{"formula": "tetragonal ZrO2", "xc": "LDA", "computed band gap [eV]": 3.82, "expt.": "band gap 5.8 eV (tetragonal)"}